{"compound": "InGaZnO4 (amorphous)", "system": "reaction Zn-O + H2 → Zn-H + H-O of one molecule with one Zn-O bond, at one 2.06 Å bond picked as typical, with the attacked Zn bonded to 5 O, and the leaving O to 2 Zn and 2 In at angles of 84°, 115° and 138° to the bond, before the molecule comes", "method": "r²SCAN+rVV10", "remark": "a learned potential made the glass", "net atomic charge on the attacked Zn (Bader) [e]": 1.30, "leaving O Bader charge [e]": -1.28}